DFT results

HSE06+D3(BJ) run on 1T-NbS2 (P-3m1), Cu incorporated on the Nb sublattice, substitution level 1/9 finished: substitution energy E_sub = 3.81 eV
r²SCAN+rVV10 run on 3R beta-CuCNS (R3m), W incorporated on the Cu sublattice, substitution level 1/8 finished: substitution energy E_sub = 4.35 eV
mBEEF run on CaFeNiSi2 (I-4m2), Mo substituting for Fe, 1 in 5 (remark: doubtful: it includes the strain energy of another functional's geometry) finished: substitution energy E_sub = 0.50 eV
MACE-MPA-0 (machine-learned potential) run on triclinic Hf4S4SeTe3 (P1), Sb incorporated on the Te sublattice (site 3 of 3), substitution level 1/6 (remark: doubtful: it includes the strain energy of another functional's geometry) finished: substitution energy E_sub = 1.38 eV
DFT (r2SCAN) run on orthorhombic Ga4Au3PdY2 (C222), Sn incorporated on the Ga sublattice (site 2 of 3), substitution level 1/12 finished: substitution energy E_sub = 0.48 eV
TM run on Mg2AuGa2 (C2/m), Hg substituting for Au, 1 in 6 (remark: doubtful: it includes the strain energy of another functional's geometry) finished: substitution energy E_sub = 0.81 eV
DFT-PBEsol run on tetragonal In3O4 (I41/amd), Si incorporated on the In sublattice (4-fold site), substitution level 1/12 finished: substitution energy E_sub = -0.98 eV
r²SCAN+rVV10 run on tetragonal Cr2CdS4 (I41/amd), Sb incorporated on the Cd sublattice, substitution level 1/4 (remark: doubtful: it includes the strain energy of another functional's geometry) finished: substitution energy E_sub = 2.69 eV
SevenNet-l3i5 (machine-learned potential) run on tetragonal Al2GaP2Sb (I-4m2), Hg incorporated on the Ga sublattice, substitution level 1/5 finished: substitution energy E_sub = 1.05 eV
DFT-PBEsol run on antiperovskite PdCo3N, In incorporated on the Pd sublattice, substitution level 1/8 finished: substitution energy E_sub = -0.29 eV
HSE06+D3(BJ) run on sulphotsumoite (Bi3Te2S), Al incorporated on the Bi sublattice (next to 3 S), substitution level 1/18 finished: substitution energy E_sub = -0.82 eV
hybrid DFT (HSE06) run on monoclinic Sr2GeO4 (P21/c), Bi incorporated on the Sr sublattice (8-fold site), substitution level 1/8 finished: substitution energy E_sub = 6.33 eV